CsCdRuCl₆ (C2, no. 5); r2SCAN+rVV10; CBM effective mass: 14.00 mₑ
strontium fluoroapatite (P6₃/m, no. 176); r2SCAN meta-GGA; mean Bader atomic volume of strontium: 16.7 Å3; mean Bader atomic volume of phosphorus: 2.8 Å3; mean Bader atomic volume of oxygen: 15.7 Å3; mean Bader atomic volume of fluorine: 18.3 Å3
C₁₂H₈CdN₄O₂ (P2₁/c, no. 14); r2SCAN+rVV10; elastic stiffness C44: 24.0 GPa; elastic stiffness C55: 18.3 GPa; elastic stiffness C66: 14.9 GPa; elastic stiffness C15: 22.6 GPa; elastic stiffness C25: 13.7 GPa; elastic stiffness C35: 17.5 GPa
LiAgIn₂S₄ (I4̄, no. 82); r2SCAN meta-GGA; CBM effective mass: 0.24 mₑ